Computed values

Task: estimate the PBE+rVV10L result for a (001)-oriented surface of MgZr2O5 (Cmcm, no. 63) (15.6-Å-thick slab) (remark: doubtful: it includes the strain energy of another functional's geometry).
Answer: surface energy 1.62 J/m²

Q: What does PBE give for a (10-10)-oriented surface of cinnabar-type mercury(II) telluride (9.6-Å-thick slab)?
A: The surface energy is 0.29 J/m².

Q: What does PBE+D3(BJ) give for a (11-20)-oriented surface of ordered Cd0.5Zn0.5Se0.5Te0.5 (P3m1, no. 156) (4.3-Å-thick slab) (remark: doubtful: it includes the strain energy of another functional's geometry)?
A: The surface energy is 0.28 J/m².

Task: estimate the PET-MAD-S 1.6 (machine-learned potential) result for the (100) surface of HfSi2 (Fddd) (3.8 Å film).
Answer: surface energy 1.87 J/m²